When orthorhombic K4Cu4SeS3 (#44) (+2.4% biaxial strain in (010), no Poisson relaxation) is calculated with PET-OMAD-S+D3(BJ) (machine-learned potential), the lowest optical-branch frequency at the BZ center (negative for an imaginary mode) is 64.06 cm-1.
When rhombohedral BaNi2Cd (#166) (in the unit cell of BaRh2Cd) is calculated with hybrid DFT (HSE06), the lowest optical-branch frequency at the BZ center (negative for an imaginary mode) is 44.71 cm-1.
We ran DFT-PBEsol on half-Heusler TiPtGe (+3% biaxial strain in (110), no Poisson relaxation) and found that its lowest optical-branch frequency at the BZ center (negative for an imaginary mode) is 171.8 cm-1, its ε∞ (isotropic average) is 20.50 and its isotropically averaged refractive index n(λ → ∞) is 4.527.
We ran DFT-PBEsol on tetragonal LaAg4In2 (#139) and found that its lowest optical-branch frequency at the BZ center (negative for an imaginary mode) is 51.12 cm-1, its phonon-limited basal-plane resistivity at 300 K is 24.51 μΩ-cm, its ρph(300 K) along c is 17.91 μΩ-cm, its electron-phonon coupling strength λ is 0.367 and its 300 K electron mean free path is 8.256 nm.